Computed values

Compound, Symmetry, System, Method, Remark, Result, lab value
hexagonal RuNbZrC, "P-6m2, No. 187", -, HISS, -, theoretical band gap 0.00 eV, -
orthorhombic Ni5Ir, "Cmmm, No. 65", (010)-plane biaxial strain: -1.5%, SevenNet-l3i5 (machine-learned potential), -, "energy relative to the unstrained cell 3.918 meV/atom; mean in-plane stress, positive in tension -3.803 GPa", -
rhombohedral GaZn2Ag, "R3m, No. 160", "+3.38% shear, axes [1-100] and [11-20]", DFT (LDA), -, density of states within about 0.2 eV of the Fermi level 0.267 states/eV per atom; mean Fermi velocity 10.04 10⁵ m/s; energy relative to the unstrained cell 1.141 meV/atom; shear stress 0.673 GPa, -
orthorhombic Zn4Ca2B4ON, "Cmmm, No. 65", in the Ca2Co4B4ON lattice, DFT-r2SCAN, -, density of states within about 0.4 eV of the Fermi level 0.198 states/eV per atom, -
Na2CuAsS4, I-42m, -, DFT-HSE06, without LO-TO splitting, top optical phonon 404 cm-1, -
rhombohedral Ag3PtTa2, "R-3m, No. 166", -, EAM (force field), -, bulk modulus 163 GPa, -
trigonal Li2KCsTe2, "P-3m1, No. 164", -, DFT-PBEsol, -, density 3.800 g/cm³; mean distance to the nearest neighbour 3.136 Å; lattice constant a 5.009 Å; lattice constant c 8.869 Å; mean distance from the Li site to its 7 nearest neighbours 3.067 Å, -
rutile-type ZrO2, P42/mnm, -, HSE06+BSE, -, binding energy of the lowest direct exciton 0.396 eV; refractive index at 589 nm with excitons 2.272, ZrO2 (phase not stated): refractive index = 2.2 (mean index)
Ti2NbAl3, P-6m2, -, DFT-r2SCAN, -, "density of states within about 0.2 eV of the Fermi level 0.995 states/eV per atom; Drude plasma energy (mean over directions) 4.491 eV; Drude plasma energy (in the basal plane) 5.216 eV; Drude plasma energy (along c) 2.470 eV; resistivity times mean free path, ρλ (mean over directions) 9.293 10⁻¹⁶ Ω m²; resistivity times mean free path, ρλ (in the basal plane) 7.230 10⁻¹⁶ Ω m²", -
orthorhombic AgY2O2, "Fmmm, No. 69", -, HISS, -, volume 18.3 Å³/atom, -
trigonal InLaCN2O2, "P3m1, No. 156", -, r2SCAN+rVV10, -, mean electron mass 0.68 m_e, -
trigonal Ti2WTaC4, "P3m1, No. 156", -, r2SCAN+SOC, -, volume 10.8 Å³/atom, -
cubic Al7Ag, "Fm-3m, No. 225", -, DFT (LDA), -, volume 15.8 Å³/atom, -
hexagonal InCuZr, "P6_3/mmc, No. 194", -, DFT-r2SCAN, -, volume 18.3 Å³/atom, -
hexagonal PtLaP, "P-6m2, No. 187", -, r2SCAN+SOC, -, energy of formation -1.53 eV/atom, -
ScPO4, P2/c, -, DFT-r2SCAN, -, mean distance from the P site to its 6 nearest neighbours 1.732 Å, -